Simulation summary

HSE06 gives Al on Si's site next to Al on Si's site in diamond cubic Si (Fd-3m) (in its lowest form at each charge) (remark: the pair may not be bound; a charge isn't stable at this strain) an E_f(ε) − E_f(0) for charge state q = -2 with EF at the VBM, biaxial strain ε = -2% in the (001) plane, most favorable orientation of -36 meV and an E_f(ε) − E_f(0) for charge state q = -2 with EF at the VBM, biaxial strain ε = +2% in the (001) plane, most favorable orientation of -516 meV.